Simulation summary

α-MoTe2, substitutional Cr on the Mo site by HSE06 (remark: this charge state isn't settled) => distance from the Cr atom to its nearest neighbour, Te (charge 0) 2.68 Å, displacement of the Cr atom from the lattice site (charge 0) 0.03 Å, distance from the Cr atom to its nearest neighbour, Te (charge -1) 2.67 Å, displacement of the Cr atom from the lattice site (charge -1) 0.11 Å, distance from the Cr atom to its nearest neighbour, Te (charge -2) 2.67 Å, displacement of the Cr atom from the lattice site (charge -2) 0.17 Å